DFT results

Compound & Symmetry & Case & lab value & Theory & Remark & Result \\
\hline
V$_6$O$_7$ & R$\bar{3}$, no. 148 & - & - & r²SCAN & - & volume 10.0 Å³ per atom \\
alpha-Nb$_2$CuO$_6$ & - & - & - & r2SCAN+U with the gap of HSE06, with independent particles & - & film's extinction coefficient k at 365 nm 0.00; film's refractive index n at 365 nm 2.46 \\
nitratine (NaNO3) & R-3c & (10-17) surface & - & r²SCAN & - & surface energy 0.26 J/m² \\
braggite Pt$_3$PdS$_4$ & - & - & - & HSE06 & - & calculated band gap 1.29 eV \\
ScRh2Al & Fm-3m & - & - & r²SCAN & - & net magnetic moment 0.00 μB per atom \\
CuDyO$_3$ & Pnma, no. 62 & - & - & r2SCAN+U & 4f moments left out & net magnetic moment 0.00 μB per atom \\
NbSbO$_4$ & C2/c, no. 15 & - & NbSbO4 (Pna21): band gap = 3.1 eV (powder), band gap = 3.12 eV (powder) & r²SCAN & - & calculated least direct gap 2.59 eV; calculated band gap with spin-orbit coupling 2.46 eV \\
Sn$_2$HgCu$_5$Te$_4$Se$_4$(112) surface & P2, no. 3 & - & - & r²SCAN & - & surface energy 0.38 J/m² \\
SrZnO2 & Pnma & (101) surface & - & r2SCAN+rVV10 & - & surface energy 1.11 J/m² \\
InCs$_2$Sb$_2$ & Cmcm, no. 63 & - & - & HSE06 & - & calculated least direct gap 1.06 eV; calculated band gap with spin-orbit coupling 1.05 eV \\
Sn$_4$Pd$_5$Mg$_4$(100) surface & P$\bar{4}$3m, no. 215 & - & - & PBEsol & - & surface energy 1.17 J/m² \\
Bi$_3$CaO$_7$ & Pnma, no. 62 & - & - & r²SCAN & - & width of the clear window above the lowest plasmon 0.37 eV; width of the hyperbolic range of photon energy 0.10 eV; chroma C* 9; lightness L* 46; redness a* 9; yellowness b* -1 \\
Ag$_3$B$_5$O$_9$ & P$\bar{6}$m2, no. 187 & - & - & r²SCAN & - & density 3.61 g/cm³; energy above competing phases 253 meV/atom; cohesive energy 5.53 eV/atom \\
CsScSe$_2$O$_6$ & Pnma, no. 62 & - & - & r2SCAN+rVV10 & - & bulk modulus 36 GPa \\
Cs$_3$AsTe$_4$(011) surface & Pnma, no. 62 & - & - & r2SCAN+rVV10 & - & surface energy 0.24 J/m² \\
CaLaCo2H6 & Fm-3m & - & - & r²SCAN & - & formation energy -0.45 eV per atom \\